{"compound": "SrMoFeP2", "space_group": "I-4m2, no. 119", "method": "MS-PBEl", "formation energy per atom [eV atom⁻¹]": -0.66}
{"compound": "Fr3KBrCl3", "space_group": "Amm2, no. 38", "method": "r2SCAN+rVV10", "formation energy per atom [eV atom⁻¹]": -2.17}
{"compound": "Se3Te2", "space_group": "Cc, no. 9", "system": "+2.4% (001) biaxial strain", "method": "rev-vdW-DF2", "CBM effective mass [m₀]": 0.41}
{"compound": "BaCo6Ni3As5", "space_group": "P6_3/mmc, no. 194", "method": "GGA-PBE", "formation energy per atom [eV atom⁻¹]": -0.36}